Calculated properties

| compound | space group | case | theory | remark | result |
|---|---|---|---|---|---|
| two-atom system of uncharged Nb and Ru in free space | - | lowest-lying state found, measured from the free-atom dissociation limit | scalar-relativistic r2SCAN | not checked against measurements | pair interaction energy at an interatomic distance of 1.3 Å 33.45 eV; pair interaction energy at an interatomic distance of 1.4 Å 17.04 eV; pair interaction energy at an interatomic distance of 1.5 Å 7.080 eV; pair interaction energy at an interatomic distance of 1.6 Å 1.162 eV; pair interaction energy at an interatomic distance of 1.8 Å -3.813 eV; pair interaction energy at an interatomic distance of 2 Å -4.566 eV |
| non-crystalline Si3N4 with 4.3 surface NH2 and 4.3 surface NH per square nanometer | - | reaction [C2H4S2]H* + HfCl4 → [C2H4S2]HfCl3* + HCl at a full inhibitor layer of 1,2-ethanedithiol (bound by ethanedithiol + NH2* → C2H5S2* + NH3; 3.4 per nm²), less one molecule per cell,, supercell area 1.16 nm², p_gas = 10 Pa | transition-state theory on optB88-vdW//r2SCAN+rVV10 | not checked against measurements; a lower path may exist; its edge-sharing tetrahedra may be unusually reactive; one patch of a glass that a learned potential made; the reference layer relaxed to a lower form; the slab has a lower form; with estimated vibrations | log10 of the net rate per site in s⁻¹ at 150 °C, for this reaction in the absence of competing ones -3.2; log10 of the net rate per site in s⁻¹ at 250 °C, for this reaction in the absence of competing ones -1.9; log10 of the net rate per site in s⁻¹ at 350 °C, for this reaction in the absence of competing ones -1.7 |
| Ge-doped monoclinic Hf0.5Zr0.5O2 (P21/c) with 6.25% of cation sites substituted | - | Hf15Zr15Ge2O64 SQS supercell, one configuration, matched to the polar phase's (001) plane at +3% biaxial strain, own lowest-energy orientation | HSE06 on r2SCAN+rVV10 geometries | not checked against measurements | theoretical band gap (counting any defect levels) 5.27 eV |
| gaseous 1,4-C6H4(NH2)2 | - | name: 1,4-diaminobenzene | ωB97M-V//ωB97X-D3(BJ) | - | C 2p component of the MO emptied upon vertical ionization 61 %; N 2p component of the MO emptied upon vertical ionization 35 %; hole-orbital RMS radius (vertical ionisation) 2.3 Å |
| alpha-quartz SiO2 | P3_221, No. 154 | H at an interstitial site neighboring As on the Si site, charge -1, spin 1/2, about C1 symmetry, nucleus: O with 1 H at 0.97 Å and 1 Si at 1.60 Å, 3.01 Å from the atom with the most spin | r2SCAN on HSE06 geometries | this charge is never the stable one; in a test radical the isotropic part was over 25% off the all-electron value | isotropic ¹⁷O hyperfine constant A_iso -6.81 MHz; ¹⁷O axial hyperfine parameter b with A∥ = a + 2b -2.30 MHz |
| gas-phase dissociation MoCl5(NMe3)⁺ (in loosely held pieces) → MoCl4(NMe3) + Cl⁺ | - | - | ωB97M-V//ωB97X-D3(BJ) | not checked against measurements | fragmentation energy at 0 K 6.18 eV |
| otherwise H-covered Si(001)-2×1 | - | reaction InCl3(g) → InCl2* + Cl* (dissociative adsorption) at the two atoms of one dimer (bare Si and bare Si), 2.36 nm² cell | HSE06-D3(BJ)//r2SCAN+rVV10 | its k-points omit Γ, so the gap may be too wide | theoretical thin-slab band gap including surface states before the reaction 1.56 eV; E_HOMO (slab, vs. vacuum, before reaction) -5.34 eV; lowest unoccupied energy level of the starting slab with respect to vacuum -3.78 eV; theoretical E_gap (thin slab, incl. surface states, products adsorbed) 2.40 eV |
| gas-phase reaction Si(NEt2)4 → Si(NEt2)3 + NEt2 | - | - | a collision-limit estimate on ωB97M(2)//PBE0-D3(BJ) | not checked against measurements | upper-limit estimate of log10(k∞ / s⁻¹) at T = 200 °C -23.5; upper-limit estimate of log10(k∞ / s⁻¹) at T = 300 °C -15.6; upper-limit estimate of log10(k∞ / s⁻¹) at T = 400 °C -10.1 |
| a-InGaZnO4 | - | O atom (bonded to 2 In and 1 Ga; 2.61 Å from the defect) at interstitial H (charge -1; as H on metal; nearest metals Zn at 1.6 Å, In at 2.1 Å, Zn at 2.8 Å, In at 3.0 Å and Ga at 3.3 Å) | HSE06 on r2SCAN geometries | such values missed their lab check; a learned potential made the glass; usually not the lowest form at this charge | oxygen-17 quadrupolar coupling C_Q 4.98 MHz |
| free-standing (100) slab of monoclinic (P21/c) HfO2 with 2 cation layers | - | adsorbate-free | one-shot HSE06 on r2SCAN+rVV10 orbitals and geometries | this method missed its lab check; the k-mesh can miss a band edge | ionisation potential from the bulk valence band maximum averaged over the two faces 8.43 eV |
| gas-phase SbOCl2 fragmenting into SbOCl and atomic chlorine | - | - | ωB97M-V//ωB97X-D3(BJ) | not checked against measurements | bond cleavage energy at 0 K 1.82 eV |
| one gallium atom incorporated on the rhodium sublattice of RhAl at 4.3 Å below the Al/Rh-terminated (110) face | - | - | r2SCAN+rVV10 on rescaled rev-vdW-DF2 geometries | the same calculation in rev-vdW-DF2 missed its lab check on pure metals | substitution energy of Ga for Rh (Ga referenced to gas-phase GaH3 minus 3/2 H2, Rh to solid Rh) 1.63 eV |
| elementary step CH4* → CH3* + H* on CH3-precovered Ir(111) (7.8 CH3/nm²) | - | simulation cell of 1.03 nm² in the surface plane | r2SCAN+rVV10//rev-vdW-DF2 | the same calculation in rev-vdW-DF2 missed its lab check on clean surfaces' barriers; the barrier may be too high, as the path starts above the reactants' lowest state | activation energy from the adsorbed reactant 1.58 eV; reverse Ea relative to isolated adsorbed products 0.70 eV; apparent activation barrier, referenced to the gas-phase reactant 1.45 eV; transition-state energy relative to that on the clean surface, both referenced to the gas phase 1.14 eV |
| gas-phase reaction Ru(dmpd)2 + Si(OH)4 → Ru(OSi(OH)3)(dmpd) + Hdmpd | - | second reactant: a molecular model of a silanol, in a model with no Si-H; surface modeled: silica; Hdmpd: 2,4-dimethyl-1,3-pentadiene, dmpd: 2,4-dimethylpentadienyl | PW6B95-D3(BJ)//ωB97X-D3(BJ) | not checked against measurements; the new group bends back onto the metal, which a surface may not allow | enthalpy change of the reaction at 298 K 111.5 kJ mol⁻¹ |
| Al(C2H5)2(acac) adsorbed on Al-terminated RuAl(100) | - | acac: acetylacetonate | rev-vdW-DF2 | this method missed its lab check | adsorption energy, with more negative values meaning stronger binding -2.72 eV; formation energy relative to Al(s), CH4(g), H2O(g) and H2(g) 3.52 eV |
| reactant complex of the gas-phase abstraction Ru(cymene)(chd) + OH → Ru(cyclo[C(CH(CH3)2)CHCHC(CH2)CHCH])(chd) + H2O | - | doublet; chd: 1,3-cyclohexadiene, cymene: p-cymene | ωB97X-D3(BJ) | - | entropy difference ΔS vs. free reactants (298 K, 1 bar) -119.6 J/(mol K); r_Ru–O (extra reactant–reactant bond) 1.96 Å; MBO of the extra Ru–O bond between the two reactants 0.80; Hirshfeld charge of the first reactant fragment 0.31 e; α minus β electron population on the first reactant's atoms 0.97 |